First-principles data

| Formula | Case | Functional | Remark | E − E_Pca2_1 [meV per formula unit] |
|---|---|---|---|---|
| tetragonal (P42/nmc) ZrO2 with Ge on 6.25% of the cation sites, with the dopants filling adjacent cation planes in turn, normal to the polar phase's c axis | stress-free, Zr30Ge2O64 cell | r2SCAN | the same calculation in r2SCAN+rVV10 missed its lab check | -21.5 |